DFT results

amorphous oxide of In and Zn in the atomic ratio 1:1, O atom (bonded to 3 In and 1 Zn; 2.80 Å from the defect) at interstitial H (charge +1; as a hydroxyl; nearest metals Zn at 2.3 Å, Zn at 2.3 Å, Zn at 2.6 Å, In at 2.6 Å and In at 2.8 Å) / DFT (r2SCAN) (remark: not checked against measurements; a learned potential made the glass; without the cell's charged background, about 0.2 eV higher per unit of positive charge; with the core hole its sign may differ) / O 1s BE shift (initial state only) vs. mean O BE of the defect-free film 0.28 eV / initial-state O 1s core-level shift (CLS) from the same atom's binding energy in the pristine structure 0.16 eV
amorphous oxide of Ga and Zn in the atomic ratio 5:1, O atom (bonded to 3 Ga; 2.92 Å from the defect) at interstitial H (charge -1; as H on metal; nearest metals Ga at 1.7 Å, Zn at 1.7 Å, Ga at 3.0 Å, Ga at 3.1 Å and Ga at 3.2 Å) / DFT (r2SCAN) (remark: not checked against measurements; a learned potential made the glass; usually not the lowest form at this charge; includes a lasting rearrangement of the glass; without the cell's charged background, about 0.2 eV higher per unit of positive charge; with the core hole its sign may differ) / O 1s BE shift (initial state only) vs. mean O BE of the defect-free film -0.06 eV / initial-state O 1s core-level shift (CLS) from the same atom's binding energy in the pristine structure -0.13 eV
a-InGaZnO$_4$ at a low density of 5.53 g/cm³, O atom (bonded to 2 In and 1 Zn; 3.93 Å from the defect) at an O vacancy with one H 2.2 Å away (charge -1; as H on metal; the missing O was bonded to 2 In and 1 Ga; the metals nearest to the vacant site are In at 1.4 Å, In at 1.9 Å, Ga at 2.9 Å, Zn at 3.0 Å and Ga at 3.1 Å) / DFT (r2SCAN) (remark: not checked against measurements; a learned potential made the glass; it may ionize in a larger cell; metals trap two of the electrons, and in HSE06 such forms are almost never as stable as charge +1; without the cell's charged background, about 0.2 eV higher per unit of positive charge; with the core hole its sign may differ) / O 1s BE shift (initial state only) vs. mean O BE of the defect-free film -0.35 eV / initial-state O 1s core-level shift (CLS) from the same atom's binding energy in the pristine structure -0.09 eV
amorphous In-Zn oxide (In:Zn = 5:1), O atom (bonded to 2 In and 2 Zn; 3.73 Å from the defect) at interstitial H (charge +1; as a hydroxyl; nearest metals Zn at 2.3 Å, Zn at 2.3 Å, In at 2.5 Å, In at 2.6 Å and In at 2.7 Å) / DFT (r2SCAN) (remark: not checked against measurements; a learned potential made the glass; without the cell's charged background, about 0.2 eV higher per unit of positive charge; with the core hole its sign may differ) / O 1s BE shift (initial state only) vs. mean O BE of the defect-free film -0.14 eV / initial-state O 1s core-level shift (CLS) from the same atom's binding energy in the pristine structure 0.22 eV
amorphous phase of In-Ga-Zn-O with 1:3:6 cation stoichiometry, O atom (bonded to 3 In and 1 Zn; 3.78 Å from the defect) at an O vacancy holding one H (charge -1; as H on metal; the missing O was bonded to 1 Ga and 3 Zn; nearest metals Zn at 1.5 Å, Ga at 1.7 Å, Zn at 2.0 Å, Zn at 2.3 Å and Ga at 3.4 Å) / DFT (r2SCAN) (remark: not checked against measurements; a learned potential made the glass; metals trap two of the electrons, and in HSE06 such forms are almost never as stable as charge +1; without the cell's charged background, about 0.2 eV higher per unit of positive charge; with the core hole its sign may differ) / O 1s BE shift (initial state only) vs. mean O BE of the defect-free film -0.30 eV / initial-state O 1s core-level shift (CLS) from the same atom's binding energy in the pristine structure -0.15 eV
amorphous oxide of Ga and Zn in the atomic ratio 2:1, O atom (bonded to 2 Ga and 1 Zn; 3.79 Å from the defect) at an O vacancy (charge 0; the missing O was bonded to 2 Ga and 1 Zn; nearest metals Ga at 1.4 Å, Zn at 1.7 Å, Ga at 1.8 Å, Zn at 3.3 Å and Ga at 3.5 Å) / DFT (r2SCAN) (remark: not checked against measurements; a learned potential made the glass; with the core hole its sign may differ) / O 1s BE shift (initial state only) vs. mean O BE of the defect-free film 0.10 eV / initial-state O 1s core-level shift (CLS) from the same atom's binding energy in the pristine structure -0.04 eV
amorphous oxide of Ga and Zn in the atomic ratio 1:5, O atom (bonded to 4 Zn; 2.76 Å from the defect) at interstitial H (charge -1; as H on metal; nearest metals Zn at 1.7 Å, Zn at 1.7 Å, Zn at 2.2 Å, Zn at 2.8 Å and Zn at 3.4 Å) / DFT (r2SCAN) (remark: not checked against measurements; a learned potential made the glass; usually not the lowest form at this charge; without the cell's charged background, about 0.2 eV higher per unit of positive charge; with the core hole its sign may differ) / O 1s BE shift (initial state only) vs. mean O BE of the defect-free film -0.44 eV / initial-state O 1s core-level shift (CLS) from the same atom's binding energy in the pristine structure -0.34 eV
amorphous oxide of In and Zn in the atomic ratio 1:3, O atom (bonded to 4 Zn; 3.86 Å from the defect) at an O vacancy holding one H (charge -1; as H on metal; the missing O was bonded to 1 In and 3 Zn; nearest metals Zn at 1.3 Å, In at 2.0 Å, Zn at 2.1 Å, Zn at 2.3 Å and Zn at 3.1 Å) / DFT (r2SCAN) (remark: not checked against measurements; a learned potential made the glass; it may ionize in a larger cell; metals trap two of the electrons, and in HSE06 such forms are almost never as stable as charge +1; without the cell's charged background, about 0.2 eV higher per unit of positive charge; with the core hole its sign may differ) / O 1s BE shift (initial state only) vs. mean O BE of the defect-free film -0.18 eV / initial-state O 1s core-level shift (CLS) from the same atom's binding energy in the pristine structure -0.08 eV